Simulation summary

Si in Fd-3m, cleavage through a sheet of interstitial Li in the (111) plane, 1.95 Li per nm² or 1 per 4 primitive cells of the plane, neutral cell, cut between atomic planes 2.36 Å apart, with Li on the relaxed surface after cleaving
functional: DFT-r2SCAN
remark: may depend on the slab's thickness; on a k-mesh that may miss the band edges
calculated band gap of the slab (with its surface states): 0.30 eV